[r2SCAN+rVV10] clean Ge(001)-(2×1), reaction N (adatom) + Ge (top layer) → N (top layer) + Ge (adatom) (incorporation of an adatom), 2.56 nm² supercell (remark: not checked against measurements; includes a rearrangement of the surface): E_inc (negative = favorable) = -0.13 eV
[rev-vdW-DF2//r2SCAN+rVV10] clean Si(001)-(2×1) under −1.5% biaxial strain, reaction C (adatom) + Si (top layer) → C (top layer) + Si (adatom) (incorporation of an adatom), 2.29 nm² supercell (remark: not checked against measurements): E_inc (negative = favorable) = -0.67 eV
[HSE06-D3(BJ)//r2SCAN+rVV10] clean Si(001)-(2×1) under −3.0% biaxial strain, reaction P (adatom) + Si (top layer) → P (top layer) + Si (adatom) (incorporation of an adatom), 2.22 nm² supercell (remark: not checked against measurements): E_inc (negative = favorable) = -0.47 eV
[RPBE//r2SCAN+rVV10] GaN(11-20) clean surface, reaction Mg (adatom) + Ga (top layer) → Mg (top layer) + Ga (adatom) (incorporation of an adatom), 1.14 nm² supercell (remark: not checked against measurements): E_inc (negative = favorable) = -0.87 eV
[rev-vdW-DF2//r2SCAN+rVV10] GaN(10-10) clean surface, reaction Zn (adatom) + Ga (top layer) → Zn (top layer) + Ga (adatom) (incorporation of an adatom), 1.32 nm² supercell (remark: not checked against measurements): E_inc (negative = favorable) = -0.17 eV
[rev-vdW-DF2//r2SCAN+rVV10] clean Si(001)-2×1, with its top layer of Ge, reaction N (adatom) + Ge (top layer) → N (top layer) + Ge (adatom) (incorporation of an adatom), cell area 2.36 nm² (remark: not checked against measurements): incorporation energy (negative if favourable) = -1.02 eV
[HSE06-D3(BJ)//r2SCAN+rVV10] clean Si(001)-2×1, reaction Ga (adatom) + Si (top layer) → Ga (top layer) + Si (adatom) (incorporation of an adatom), 2.36 nm² cell (remark: not checked against measurements): E_inc (negative = favorable) = 0.11 eV
[rev-vdW-DF2//r2SCAN+rVV10] clean Si(001)-2×1 terminated by a monolayer of As, reaction In (adatom) + As (top layer) → In (top layer) + As (adatom) (incorporation of an adatom), 2.36 nm² supercell (remark: not checked against measurements): E_inc (negative = favorable) = 0.64 eV
[r2SCAN+rVV10] clean Si(001)-2×1, strained by −1.5% in its plane, reaction S (adatom) + Si (top layer) → S (top layer) + Si (adatom) (incorporation of an adatom), 2.29 nm² cell (remark: not checked against measurements): E_inc (negative = favorable) = 0.59 eV
[rev-vdW-DF2//r2SCAN+rVV10] AlN(10-10) clean surface, reaction Mg (adatom) + Al (top layer) → Mg (top layer) + Al (adatom) (incorporation of an adatom), 1.23 nm² supercell (remark: not checked against measurements): E_inc (negative = favorable) = 0.18 eV
[RPBE//r2SCAN+rVV10] clean InN(11-20), reaction Si (adatom) + In (top layer) → Si (top layer) + In (adatom) (incorporation of an adatom), 1.40 nm² cell (remark: not checked against measurements; includes a rearrangement of the surface): E_inc (negative = favorable) = -2.97 eV
[r2SCAN+rVV10] clean Si(001)-(2×1) under +1.5% biaxial strain, reaction Ge (adatom) + Si (top layer) → Ge (top layer) + Si (adatom) (incorporation of an adatom), 2.44 nm² supercell (remark: not checked against measurements): E_inc (negative = favorable) = 0.02 eV
[ωB97M-V//r2SCAN+rVV10] AlN(10-10) clean surface, reaction In (adatom) + Al (top layer) → In (top layer) + Al (adatom) (incorporation of an adatom), 1.23 nm² supercell (remark: not checked against measurements; includes a rearrangement of the surface): E_inc (negative = favorable) = 2.35 eV
[r2SCAN+rVV10] AlN(10-10) clean surface, reaction Ge (adatom) + Al (top layer) → Ge (top layer) + Al (adatom) (incorporation of an adatom), 1.23 nm² supercell (remark: not checked against measurements): E_inc (negative = favorable) = 1.31 eV
[r2SCAN+rVV10] clean Si(001)-2×1, strained by +3.0% in its plane, reaction Al (adatom) + Si (top layer) → Al (top layer) + Si (adatom) (incorporation of an adatom), 2.51 nm² cell (remark: not checked against measurements; a bare dimer is flat rather than buckled in some state; includes a rearrangement of the surface; on this stretched face a flat dimer may be lower): E_inc (negative = favorable) = -0.29 eV
[HSE06-D3(BJ)//r2SCAN+rVV10] clean Ge(001)-(2×1), reaction Te (adatom) + Ge (top layer) → Te (top layer) + Ge (adatom) (incorporation of an adatom), 2.56 nm² supercell (remark: not checked against measurements): E_inc (negative = favorable) = -0.14 eV
[HSE06-D3(BJ)//r2SCAN+rVV10] clean Si(001)-2×1, with its top layer of Sb, reaction In (adatom) + Sb (top layer) → In (top layer) + Sb (adatom) (incorporation of an adatom), cell area 2.36 nm² (remark: not checked against measurements; includes a rearrangement of the surface): incorporation energy (negative if favourable) = 0.72 eV
[HSE06-D3(BJ)//r2SCAN+rVV10] clean Ge(001)-2×1, reaction In (adatom) + Ge (top layer) → In (top layer) + Ge (adatom) (incorporation of an adatom), 2.56 nm² cell (remark: not checked against measurements): E_inc (negative = favorable) = 0.29 eV
[HSE06-D3(BJ)//r2SCAN+rVV10] clean Si(001)-2×1 terminated by a monolayer of Sb, reaction As (adatom) + Sb (top layer) → As (top layer) + Sb (adatom) (incorporation of an adatom), 2.36 nm² supercell (remark: not checked against measurements): E_inc (negative = favorable) = -0.49 eV
[r2SCAN+rVV10] clean Si(001)-2×1 terminated by a monolayer of Ge, reaction In (adatom) + Ge (top layer) → In (top layer) + Ge (adatom) (incorporation of an adatom), 2.36 nm² supercell (remark: not checked against measurements): E_inc (negative = favorable) = 0.66 eV
[rev-vdW-DF2//r2SCAN+rVV10] GaN(10-10) clean surface, reaction Sc (adatom) + Ga (top layer) → Sc (top layer) + Ga (adatom) (incorporation of an adatom), 1.32 nm² supercell (remark: not checked against measurements): E_inc (negative = favorable) = -1.63 eV
[HSE06-D3(BJ)//r2SCAN+rVV10] clean Si(001)-(2×1) under −1.5% biaxial strain, reaction Pb (adatom) + Si (top layer) → Pb (top layer) + Si (adatom) (incorporation of an adatom), 2.29 nm² supercell (remark: not checked against measurements): E_inc (negative = favorable) = 0.41 eV
[r2SCAN+rVV10] InN(10-10) clean surface, reaction Ge (adatom) + In (top layer) → Ge (top layer) + In (adatom) (incorporation of an adatom), 1.61 nm² supercell (remark: not checked against measurements; includes a rearrangement of the surface): E_inc (negative = favorable) = -1.02 eV
[r2SCAN+rVV10] clean Si(001)-2×1, strained by −3.0% in its plane, reaction As (adatom) + Si (top layer) → As (top layer) + Si (adatom) (incorporation of an adatom), 2.22 nm² cell (remark: not checked against measurements): E_inc (negative = favorable) = -0.47 eV
[HSE06-D3(BJ)//r2SCAN+rVV10] InN(10-10) clean surface, reaction Sc (adatom) + In (top layer) → Sc (top layer) + In (adatom) (incorporation of an adatom), 1.61 nm² supercell (remark: not checked against measurements; its electronic state is in doubt): E_inc (negative = favorable) = -1.83 eV
[rev-vdW-DF2//r2SCAN+rVV10] clean Si(001)-(2×1) under +1.5% biaxial strain, reaction Bi (adatom) + Si (top layer) → Bi (top layer) + Si (adatom) (incorporation of an adatom), 2.44 nm² supercell (remark: not checked against measurements; includes a change in the dimers' buckling and spins; includes a rearrangement of the surface): E_inc (negative = favorable) = 0.00 eV
[rev-vdW-DF2//r2SCAN+rVV10] clean GaP(110), reaction Si (adatom) + Ga (top layer) → Si (top layer) + Ga (adatom) (incorporation of an adatom), 1.25 nm² cell (remark: not checked against measurements): incorporation energy (negative if favourable) = -1.07 eV
[RPBE//r2SCAN+rVV10] clean AlN(11-20), reaction Si (adatom) + Al (top layer) → Si (top layer) + Al (adatom) (incorporation of an adatom), 1.07 nm² cell (remark: not checked against measurements; includes a rearrangement of the surface): E_inc (negative = favorable) = -0.41 eV
[HSE06-D3(BJ)//r2SCAN+rVV10] clean Ge(001)-(2×1), reaction Pb (adatom) + Ge (top layer) → Pb (top layer) + Ge (adatom) (incorporation of an adatom), 2.56 nm² supercell (remark: not checked against measurements): E_inc (negative = favorable) = 0.20 eV
[HSE06-D3(BJ)//r2SCAN+rVV10] AlN(10-10) clean surface, reaction Ga (adatom) + Al (top layer) → Ga (top layer) + Al (adatom) (incorporation of an adatom), 1.23 nm² supercell (remark: not checked against measurements): E_inc (negative = favorable) = 1.55 eV
[r2SCAN+rVV10] bare (110) face of InP, reaction Be (adatom) + In (top layer) → Be (top layer) + In (adatom) (incorporation of an adatom), cell area 1.47 nm² (remark: not checked against measurements): incorporation energy (negative if favourable) = -1.77 eV
[r2SCAN+rVV10] clean Si(001)-2×1 terminated by a monolayer of Sb, reaction Si (adatom) + Sb (top layer) → Si (top layer) + Sb (adatom) (incorporation of an adatom), 2.36 nm² supercell (remark: not checked against measurements; includes a rearrangement of the surface; its electronic state is in doubt): E_inc (negative = favorable) = -0.51 eV